[DFT-HSE06] hafnon (HfSiO4), vanadium interstitial, at the global minimum of its migration energy profile (remark: not checked against measurements): relaxation volume (charge +2, Fermi level at the valence band top) = 9.9 Å³, relaxation volume (charge +2, Fermi level at the conduction band bottom) = 17.8 Å³
[DD-r2SCAN] bixbyite In2O3 [Ia-3, #206], Ti(In)-Zn(In) associate, charge-state-specific ground-state geometry (remark: not checked against measurements): relaxation volume (charge 0) = -9.9 Å³, slope of the formation energy with tensile biaxial strain in the (001) plane (charge 0, minimum over orientations) = 100 meV/%, slope of the formation energy with tensile biaxial strain in the (001) plane (charge 0, maximum over orientations) = 124 meV/%, slope of the formation energy with tensile strain under uniaxial stress along [110] (charge 0, minimum over orientations) = 16 meV/%, slope of the formation energy with tensile strain under uniaxial stress along [110] (charge 0, maximum over orientations) = 70 meV/%
[DFT-r2SCAN] zincite (ZnO), Pb(Zn) center, charge-state-specific ground-state geometry (remark: not checked against measurements): relaxation volume (charge +2, Fermi level at the valence band top) = 16.0 Å³, relaxation volume (charge +2, Fermi level at the conduction band bottom) = 19.3 Å³, slope of the formation energy with tensile biaxial strain in the (001) plane (charge +2, Fermi level at the valence band top) = -201 meV/%, slope of the formation energy with tensile strain under uniaxial stress along [100] (charge +2, Fermi level at the valence band top) = -53 meV/%
[DFT-HSE06] theta-Al2O3, S(O)-V(O) associate, at the global minimum of its migration energy profile (remark: a rival form or path lies close; not checked against measurements): relaxation volume (charge +2, Fermi level at the valence band top) = 15.9 Å³, relaxation volume (charge +2, Fermi level at the conduction band bottom) = 30.4 Å³
[DFT-r2SCAN] wurtzite AlN, Ge(Al)-Hf(Al) associate, charge-state-specific ground-state geometry (remark: not checked against measurements): relaxation volume (charge 0) = 14.6 Å³, slope of the formation energy with tensile biaxial strain in the (001) plane (charge 0) = -244 meV/%, slope of the formation energy with tensile strain under uniaxial stress along [100] (charge 0, minimum over orientations) = -101 meV/%, slope of the formation energy with tensile strain under uniaxial stress along [100] (charge 0, maximum over orientations) = -80 meV/%
[DFT-HSE06] wurtzite GaN, Cd(Ga)-Be(i) associate, charge-state-specific ground-state geometry (remark: not checked against measurements): relaxation volume (charge +1, Fermi level at the valence band top) = 14.3 Å³, relaxation volume (charge +1, Fermi level at the conduction band bottom) = 20.4 Å³, slope of the formation energy with tensile biaxial strain in the (001) plane (charge +1, Fermi level at the valence band top) = -247 meV/%, slope of the formation energy with tensile strain under uniaxial stress along [100] (charge +1, Fermi level at the valence band top, minimum over orientations) = -95 meV/%, slope of the formation energy with tensile strain under uniaxial stress along [100] (charge +1, Fermi level at the valence band top, maximum over orientations) = -62 meV/%
[DFT-r2SCAN] monoclinic ZrO2 [P21/c], interstitial Pt, in the lowest form on its migration path (remark: a rival form or path lies close; not checked against measurements): relaxation volume (charge +2, Fermi level at the valence band top) = 13.0 Å³, relaxation volume (charge +2, Fermi level at the conduction band bottom) = 13.2 Å³
[DFT-HSE06] 4H-SiC, C(Si)-Cl(C) associate, charge-state-specific ground-state geometry (remark: not checked against measurements): relaxation volume (charge +2, Fermi level at the valence band top) = 1.9 Å³, relaxation volume (charge +2, Fermi level at the conduction band bottom) = 2.7 Å³, slope of the formation energy with tensile biaxial strain in the (001) plane (charge +2, Fermi level at the valence band top) = -173 meV/%, slope of the formation energy with tensile strain under uniaxial stress along [100] (charge +2, Fermi level at the valence band top, minimum over orientations) = -112 meV/%, slope of the formation energy with tensile strain under uniaxial stress along [100] (charge +2, Fermi level at the valence band top, maximum over orientations) = 18 meV/%
[DFT-HSE06] cubic InP [F-43m, #216], O(P)-Si(In) associate, charge-state-specific ground-state geometry: relaxation volume (charge 0) = -33.2 Å³, slope of the formation energy with tensile biaxial strain in the (001) plane (charge 0, minimum over orientations) = 62 meV/%, slope of the formation energy with tensile biaxial strain in the (001) plane (charge 0, maximum over orientations) = 277 meV/%, slope of the formation energy with tensile strain under uniaxial stress along [110] (charge 0, minimum over orientations) = -3 meV/%, slope of the formation energy with tensile strain under uniaxial stress along [110] (charge 0, maximum over orientations) = 158 meV/%
[DFT-HSE06] cubic GaAs, As(Ga)-Mg(Ga) associate, charge-state-specific ground-state geometry: relaxation volume (charge -1, Fermi level at the valence band top) = 17.4 Å³, relaxation volume (charge -1, Fermi level at the conduction band bottom) = -1.4 Å³, slope of the formation energy with tensile biaxial strain in the (001) plane (charge -1, Fermi level at the valence band top, minimum over orientations) = -92 meV/%, slope of the formation energy with tensile biaxial strain in the (001) plane (charge -1, Fermi level at the valence band top, maximum over orientations) = -86 meV/%, slope of the formation energy with tensile strain under uniaxial stress along [110] (charge -1, Fermi level at the valence band top, minimum over orientations) = -66 meV/%, slope of the formation energy with tensile strain under uniaxial stress along [110] (charge -1, Fermi level at the valence band top, maximum over orientations) = -18 meV/%
[DFT-HSE06] rutile SnO2 [P42/mnm], interstitial Be, in the lowest form on its migration path (remark: not checked against measurements): relaxation volume (charge +2, Fermi level at the valence band top) = 3.3 Å³, relaxation volume (charge +2, Fermi level at the conduction band bottom) = 20.9 Å³
[DFT-HSE06] hexagonal La2O3 [P-3m1], Zr on La's site next to a vacancy of O, in its lowest form at each charge (remark: not checked against measurements): relaxation volume (charge +2, Fermi level at the valence band top) = -7.3 Å³, relaxation volume (charge +2, Fermi level at the conduction band bottom) = -5.6 Å³
[DFT-r2SCAN] sphalerite ZnSe, Li(Zn)-V(Se) associate, charge-state-specific ground-state geometry (remark: not checked against measurements): relaxation volume (charge +1, Fermi level at the valence band top) = 17.5 Å³, relaxation volume (charge +1, Fermi level at the conduction band bottom) = 28.0 Å³, slope of the formation energy with tensile biaxial strain in the (001) plane (charge +1, Fermi level at the valence band top) = -59 meV/%, slope of the formation energy with tensile strain under uniaxial stress along [110] (charge +1, Fermi level at the valence band top, minimum over orientations) = -38 meV/%, slope of the formation energy with tensile strain under uniaxial stress along [110] (charge +1, Fermi level at the valence band top, maximum over orientations) = -21 meV/%
[DD-r2SCAN] C [Fd-3m, #227], Be(C)-Ge(C) associate, charge-state-specific ground-state geometry: relaxation volume (charge -1, Fermi level at the valence band top) = 13.2 Å³, relaxation volume (charge -1, Fermi level at the conduction band bottom) = 12.3 Å³, slope of the formation energy with tensile biaxial strain in the (001) plane (charge -1, Fermi level at the valence band top) = -688 meV/%, slope of the formation energy with tensile strain under uniaxial stress along [110] (charge -1, Fermi level at the valence band top, minimum over orientations) = -411 meV/%, slope of the formation energy with tensile strain under uniaxial stress along [110] (charge -1, Fermi level at the valence band top, maximum over orientations) = -270 meV/%